Simulation summary

[r²SCAN] In2AuNi2 (P4/mbm): unit-cell parameter a = 6.922 Å, c = 3.339 Å, theoretical density = 11.29 g cm⁻³, mean nearest-neighbour (NN) spacing = 2.600 Å, shortest nearest-neighbor distance = 2.548 Å
[HSE] CuFeAs2O6 (R3) (remark: doubtful: the cells may be in different spin or electronic states, so their differences needn't come from the stated change): calculated band-gap energy = 0.52 eV
[GGA-PBEsol] Sr6Si2SO (C2/m): average distance between O and its 6 nearest neighbours = 2.575 Å, average distance between S and its 6 nearest neighbours = 2.835 Å
[HSE] InPt2Y2 (P4/mbm), (100) slab, 15.4 Å film (remark: doubtful): density of states within about 0.2 eV of the Fermi energy = 0.460 states/eV per atom
[MACE-MPA-0 (machine-learned potential)] AlTaTiN (P-6m2): bulk modulus K = 204 GPa
[HSE] RhRb2F6 (P-3m1), potassium-for-rubidium substitution, 1 in 6 (remark: doubtful): calculated largest Eg near the Fermi energy = 2.254 eV
[N12-SX] beta-strontium cyanamide, (11-20) slab, 7.9 Å film: calculated minimum direct band gap = 3.682 eV
[vdW-DF3-opt2] Hf2PSe (R3m), (11-20) surface, 5.4 Å film: density of states within about 0.2 eV of the Fermi energy = 0.505 states/eV per atom
[GGA-PBEsol] AlNi5, (010) film, about 11 Å thick ({110} on the underlying cubic axes), with Pt for the outermost Ni: work function Φ = 5.26 eV
[HSEsol] Ca2Pd9Sb4 (P-3m1): density of states within about 0.4 eV of the Fermi energy = 0.348 states/eV per atom
[rVV10] HfZr2TaSe8 (C2/m), neutral Zr interstitial, 24-atom cell, from the pure elements: defect formation energy = -1.41 eV
[GGA-PBEsol] AlNb5 (Cmmm): bulk modulus K = 172 GPa